Mg4ZnO5 [No. 87] by SCAN => electron effective mass 0.35 m₀
CuCdHgAs2O8 [No. 1] by r²SCAN => electron effective mass 0.34 m₀
Ca2AlGa3Te8 [No. 6] by PBEsol => electron effective mass 0.22 m₀
MgGa2SnO6 [R3] by r2SCAN+D3(BJ) => electron effective mass 0.27 m₀
Cs2KRbS2 [No. 115] by r2SCAN+rVV10 => electron effective mass 0.36 m₀
AuAlS2 [R-3m] by LDA => electron effective mass 0.29 m₀
SnSi7Ge2 [No. 8] by r²SCAN => electron effective mass 0.26 m₀
Sn2Zn2Se3Te [No. 8] by r²SCAN (remark: doubtful) => electron effective mass 0.25 m₀
Li2BaTe2 [No. 164] by r2SCAN+D3(BJ) (remark: doubtful) => electron effective mass 0.58 m₀
Ba2CdIn2O6 [No. 12] by HSE06 => electron effective mass 0.38 m₀
Sr4Y3Sc5O16 [No. 6] by PBEsol => electron effective mass 0.82 m₀
KCuTe [Cmcm] by r2SCAN+D3(BJ)-ATM => electron effective mass 0.46 m₀
SrLiBi [No. 194] by PBEsol => electron effective mass 0.33 m₀
LiAuP2 [C2/m] by r2SCAN-L => electron effective mass 0.23 m₀
CsLi2P [No. 166] by rMGGAC => electron effective mass 0.37 m₀
Ga4Se2Te3S [No. 1] by PBEsol => electron effective mass 0.16 m₀
Cs4K2Rb2SeS3 [No. 42] by PBEsol => electron effective mass 0.34 m₀
Cs2Sr2SbAs [No. 99] by mTASK => electron effective mass 0.81 m₀
K2PdSe2 [Cmc21] by HSE06 => electron effective mass 0.61 m₀
InGaAl3Sb5 [No. 44] by r2SCAN+SOC => electron effective mass 0.10 m₀
BAl3P3Sb [Amm2] by vdW-DF-cx => electron effective mass 0.34 m₀
GaSnO3 [No. 162] by HLE16 => electron effective mass 0.27 m₀
Zr3Se3S2Te [No. 1] by r2SCAN+rVV10 (remark: doubtful) => electron effective mass 0.52 m₀
Ca4GeTe5 [No. 79] by HSE06 (remark: doubtful) => electron effective mass 0.30 m₀